Simulation summary

1. rock-salt InN, Zr-for-In substitution, 1 in every 16 substituted: DFT (PBE) cell parameter a 4.723 Å, avg. dopant–NN distance (6 neighbors) 2.289 Å, relative variation of the volume per atom 0.906 %
2. Al$_2$InN$_3$, (11$\bar{2}$0) surface slab, slab thickness of about 10 Å, surface indexed in the ordered cell: DFT (PBE) cell parameter a 5.637 Å, unit-cell edge length b 8.083 Å, mean nearest-neighbor separation 1.905 Å, thickness d from the bottommost to the topmost atom 8.819 Å
3. CuLaSbO (space group P4/nmm): DFT (PBE) cell parameter a 4.088 Å, unit-cell parameter c 9.988 Å
4. Si$_3$N$_4$ (space group I4$_1$/amd), Al-for-Si substitution (6-fold site), 1 in every 12 substituted: r2SCAN meta-GGA cell parameter a 5.485 Å, unit-cell parameter c 7.766 Å, avg. dopant–NN distance (6 neighbors) 1.949 Å, relative variation of the volume per atom 1.112 %
5. Hf$_3$SSe$_5$ (space group P3m1), Sn-for-Hf substitution (site 1 of 3), 1 in every 12 substituted: PBE+D3(BJ) cell parameter a 3.719 Å, unit-cell parameter c 18.00 Å, avg. dopant–NN distance (6 neighbors) 2.670 Å, relative variation of the volume per atom 0.478 %
6. AlB$_2$P$_3$ (space group P3m1), Zn-for-Al substitution, 1 in every 4 substituted: DFT (PBE) cell parameter a 3.377 Å, unit-cell parameter c 8.704 Å, avg. dopant–NN distance (4 neighbors) 2.280 Å, relative variation of the volume per atom -1.573 %
7. TiWTa$_2$Si$_4$ (space group Pmm2), Mo-for-Ta substitution (next to 6 Si, 2 Ta and 4 W), 1 in every 8 substituted: DFT (PBE) cell parameter a 3.003 Å, unit-cell edge length b 7.936 Å, unit-cell parameter c 5.186 Å, avg. dopant–NN distance (12 neighbors) 2.781 Å, relative variation of the volume per atom -0.382 %
8. W4S7Se (space group P3m1), Cl substituting for S (site 1 of 7), 1 in 28: PBE+D3(BJ) cell parameter a 3.167 Å, unit-cell parameter c 24.45 Å, avg. dopant–NN distance (3 neighbors) 2.526 Å, relative variation of the volume per atom 0.016 %